DFT results

| formula | case | functional | shortest nonbonded distance from adsorbate H to surface C [Å] |
|---|---|---|---|
| EtOH adsorbed on graphite(0001) | adsorbed as the whole molecule, 0.77 per square nanometre | r2SCAN+rVV10 | 2.72 |